Simulation summary

cubic yttrium oxide (Ia-3), point defect P_O, 1 out of 24 by DFT (PBEsol) -> net magnetic moment of the simulation cell (spin only) 1 Bohr magnetons, maximum site-projected spin moment 0.302 Bohr magnetons
In5Ga3Se5S3 (Cm), point defect Cd_In (site 3 of 5), 10% Cd doping by r2SCAN+D3(BJ) (remark: doubtful: the moment doesn't fit the electron count, so bands are partly filled on this k-mesh) -> net magnetic moment of the simulation cell (spin only) 0.567 Bohr magnetons, maximum site-projected spin moment 0.037 Bohr magnetons
TaIrO4 (C2/m), neutral point defect Va_Ta, 48 atoms per supercell by DFT (r2SCAN) -> net magnetic moment of the simulation cell (spin only) 3 Bohr magnetons, maximum site-projected spin moment 0.876 Bohr magnetons
Ga3B2P5 (R3m), point defect Zn_Ga (site 3 of 3), 1 out of 9 by r2SCAN+rVV10 (remark: doubtful) -> net magnetic moment of the simulation cell (spin only) 0.234 Bohr magnetons, maximum site-projected spin moment 0.037 Bohr magnetons
YInZnS3 (Cmcm), neutral Zn-on-In antisite, 36-atom cell by DFT (PBEsol) -> net magnetic moment of the simulation cell (spin only) 1 Bohr magnetons, maximum site-projected spin moment 0.382 Bohr magnetons
ordered AlP0.8Sb0.2 (Cm), neutral point defect Va_P (site 3 of 4), 50 atoms per supercell by DFT (PBEsol) (remark: doubtful: the moment doesn't fit the electron count, so bands are partly filled on this k-mesh) -> net magnetic moment of the simulation cell (spin only) 0.750 Bohr magnetons, maximum site-projected spin moment 0.081 Bohr magnetons
scheelite YLF, neutral point defect Li_Y, 24 atoms per supercell by r2SCAN+D3(BJ) -> net magnetic moment of the simulation cell (spin only) 2 Bohr magnetons, maximum site-projected spin moment 0.524 Bohr magnetons
NbMo3Se4Te4 (P3m1), point defect Cr_Mo (next to 6 Se), 1 out of 9 by vdW-DF-cx (remark: doubtful: a missing or small moment may come from starting with too little spin, or none) -> net magnetic moment of the simulation cell (spin only) 0.051 Bohr magnetons
chalcopyrite ZnSiP2 (I-42d), Co substituting for Zn, 1 in 8 by AM05 -> net magnetic moment of the simulation cell (spin only) 3 Bohr magnetons, maximum site-projected spin moment 1.977 Bohr magnetons
Cs2ThCl6 (P-3m1), neutral Cl interstitial, 27-atom cell by DFT (PBEsol) -> net magnetic moment of the simulation cell (spin only) 1 Bohr magnetons, maximum site-projected spin moment 0.322 Bohr magnetons
Ba2LaRuO6 (R-3), Pb substituting for Ru, 1 in 4 by DFT (r2SCAN) (remark: not the ground state) -> net magnetic moment of the simulation cell (spin only) 8 Bohr magnetons, maximum site-projected spin moment 1.628 Bohr magnetons
Na3Sn2F6Cl (R-3c), point defect Ca_Na (site 2 of 2), 1 out of 6 by DFT (r2SCAN) (remark: doubtful: the cells may be in different spin or electronic states, so their differences needn't come from the stated change) -> net magnetic moment of the simulation cell (spin only) 0.500 Bohr magnetons, maximum site-projected spin moment 0.060 Bohr magnetons
La2PbTiO6 (R3), point defect P_O (site 1 of 2), 1 out of 24 by DFT (PBEsol) -> net magnetic moment of the simulation cell (spin only) 1 Bohr magnetons, maximum site-projected spin moment 0.265 Bohr magnetons
Ba2BiNbO6 (C2/c), point defect Zr_Bi, 1 out of 4 by vdW-DF -> net magnetic moment of the simulation cell (spin only) 0.995 Bohr magnetons, maximum site-projected spin moment 0.459 Bohr magnetons
D019 Fe3Sn, point defect Mg_Sn, 1 out of 6 by DFT (PBEsol) (remark: doubtful) -> net magnetic moment of the simulation cell (spin only) 39.24 Bohr magnetons
GeS2 (P42/nmc), In substituting for Ge, 1 in 18 by r2SCAN+D3(BJ) (remark: doubtful) -> net magnetic moment of the simulation cell (spin only) 1 Bohr magnetons